Calculated properties

NbCo4Pt3 [P-4m2]; r2SCAN; net magnetization 0.84 μ_B/atom
Li2AgSb [F-43m]; PBE; net magnetization 0.00 μ_B/atom